Task: estimate the r2SCAN result for monoclinic B4FeMnRe2 (space group Pm).
Answer: net magnetization 0.66 μB per atom

Task: estimate the PBEsol result for monoclinic Cl2HgMn (space group C2/m) (+1.6% biaxial strain in the (010) plane).
Answer: net magnetization 0.00 μB per atom